compound & symmetry & case & theory & lowest q = 0 optical phonon frequency ν$_{opt}$ (minus sign if imaginary) [1/cm] \\
\hline
4H-SnS2 & P63mc & +2.25% shear strain between [1-100] and [11-20] & rVV10 & 27.95 \\